Calculated properties

Within LAK on r²SCAN geometries, an O atom (bonded to 2 In and 2 Zn at 2.01 to 2.23 Å) (the higher in coupling of 2 such) in amorphous In-Ga-Zn oxide (In:Ga:Zn = 2:1:3) (defect-free, quenched sample 2) (remark: such values missed their lab check; a learned potential made the glass) is found to have a ¹⁷O quadrupole coupling constant (C_Q) of 3.22 MHz.

Within HSE06 on r²SCAN geometries, an O atom (bonded to 1 In and 3 Zn; 3.38 Å from the defect) at an O vacancy (charge +2; the missing O was bonded to 1 In, 1 Ga and 2 Zn; nearest metals Zn at 2.0 Å, Ga at 2.1 Å, In at 2.3 Å, Zn at 2.8 Å and Zn at 3.0 Å) in amorphous In-Ga-Zn oxide (In:Ga:Zn = 5:1:6) (remark: such values missed their lab check; a learned potential made the glass) is found to have a ¹⁷O quadrupole coupling constant (C_Q) of 2.81 MHz.